Formula	Symmetry	Case	Theory	Remark	Result
BaSi6	Cmcm, #63	neutral B_i defect, supercell size: 28 atoms	PBEsol	doubtful: it relaxed to a cell whose proportions differ from the given one's by over 8%	near-Fermi-level density of states (DOS, window half-width ≈ 0.4 eV) 0.321 states/eV per atom
ZrTi2Si2	P4/mbm	-	PBEsol	-	near-Fermi-level density of states (DOS, window half-width ≈ 0.4 eV) 0.710 states/eV per atom; mixing energy relative to Ti3Si2 and Zr3Si2 in the P4/mbm structure 52.86 meV/atom